Within r2SCAN+rVV10, a short-circuited W(110)/wurtzite Ga₀.₆₇Sc₀.₃₃N(0001)/W(110) capacitor (8 cation planes thick, ordered alloy with zigzag chains of the rarer cation, bcc W strained to fit the film, single domain, at the interface that the polarization points toward) (remark: not checked against measurements; an interface reacted) is found to have a number of contacts per unit area between film N and electrode W atoms of 1.2 per nm², a shortest N(film)–W(electrode) distance of 2.49 Å, a mean interfacial bond length between film N and electrode W of 2.49 Å, a number of contacts per unit area between film Ga and electrode W atoms of 18.8 per nm², a shortest Ga(film)–W(electrode) distance of 2.64 Å and a mean interfacial bond length between film Ga and electrode W of 2.94 Å.